First-principles data

DFT (r2SCAN) predicts that TiMoRe₂ [Fm3̄m, cubic] has a density of states within about 0.2 eV of the Fermi energy of 0.318 states/eV per atom and a Fermi-surface average of vF of 4.337 10⁵ m/s.

DFT (r2SCAN) gives a two-dimensional (2D) nanosheet of titanium(III) oxychloride a density of states within about 0.2 eV of the Fermi energy of 0.534 states/eV per atom.

TPSS predicts that PbSnO₂S [P4/mmm, tetragonal] (at 3 GPa) has a density of states within about 0.2 eV of the Fermi energy of 0.027 states/eV per atom.

PW91 predicts that a two-dimensional (2D) nanosheet of AlInSeTe₂ (on the lattice of SbInSeTe2) (remark: doubtful) has a density of states within about 0.2 eV of the Fermi energy of 0.258 states/eV per atom.

DFT-PBE predicts that B1 silicon carbide (+3% biaxial strain in the (001) plane, other dimensions held) has a density of states within about 0.2 eV of the Fermi energy of 0.191 states/eV per atom, a Fermi-surface average of vF of 5.329 10⁵ m/s, an elastic strain energy of 23.46 meV per atom and an average in-plane stress (tensile positive) of 14.10 GPa.

DFT-PBE predicts that SrAl₂PbO₆ [P4/mmm, tetragonal] (on the lattice of BaAl2PbO6) (remark: doubtful: the average over energy may be far from the value at the Fermi level itself, and can even change the other way) has a density of states within about 0.2 eV of the Fermi energy of 0.738 states/eV per atom.

rSCAN predicts that ZrTiN₂ [R3̄m, rhombohedral] has a density of states within about 0.2 eV of the Fermi energy of 0.393 states/eV per atom and a Fermi-surface average of vF of 6.744 10⁵ m/s.

DFT (LDA) predicts that CuAl₃ [Pm3̄m, cubic] has a density of states within about 0.2 eV of the Fermi energy of 0.352 states/eV per atom and a Fermi-surface average of vF of 12.21 10⁵ m/s.

DFT-PBEsol gives TaW₂ [Fmmm, orthorhombic] a density of states within about 0.2 eV of the Fermi energy of 0.456 states/eV per atom and a Fermi-surface average of vF of 7.492 10⁵ m/s.

PBE+D3(BJ) gives tellurium [C2/m, monoclinic] a density of states within about 0.2 eV of the Fermi energy of 0.514 states/eV per atom and a total energy with respect to the P3121 structure of 23.71 meV per atom.

rev-vdW-DF2 gives NiCo₂Si₆ [P3̄m1, trigonal] (at 5 GPa) a density of states within about 0.2 eV of the Fermi energy of 0.230 states/eV per atom.

DFT (LDA) predicts that Co₅Cu [P6̄m2, hexagonal] (-3% biaxial strain in the (0001) plane) has a density of states within about 0.2 eV of the Fermi energy of 0.903 states/eV per atom, a spin polarization near the Fermi level of -57.14 % and a largest local spin magnetic moment μ_spin of 1.557 Bohr magnetons.